Simulation summary

compound  space group  system  theory  remark  calculated VBM–CBM gap [eV]  lab value
MnRh5Ag2  I4/mmm, No. 139  -  PBEsol+DMFT  not the ground state  0.00  -
Sc2O3 (scandium(III) oxide)  Pbca, No. 61  -  rev-vdW-DF2  -  3.86  Sc2O3 (Ia-3): band gap 5.9 eV (single crystal)
YScAl2N4  I-4m2, No. 119  -  M11  -  7.15  -
Mn4FeRu3Ni4Ga4  P-43m  -0.75% uniaxial strain along [111]  r²SCAN+rVV10  -  0.00  -
cubic BZO  -  biaxial ε∥ = -3%, (110) plane  HISS  -  5.37  unstrained BaZrO3 (cubic perovskite, Pm-3m): band gap 5.3 eV
C6H4BrNO  P21  -  DD-RSH-CAM  -  4.11  -
BaScRhO6  P-31c, No. 163  biaxial ε∥ = -1%, (0001) plane  HSE  -  0.00  -
ZnHg4Se2Te3  Cm, No. 8  -  revTPSS  -  0.00  -
La2Sc2HfZrPt4  C222, No. 21  +4.5% [100]/[001] shear strain  HSE  -  0.00  -
Bi2TeO6  Cmce  -  GAM  -  1.48  -
C20H24N4O10  P-1, No. 2  -  HSE06+D3  -  3.01  -
Ti2S2TeSe  Pmc21  on the lattice of Sn2S2TeSe  HSE06+D3(BJ)  -  0.56  -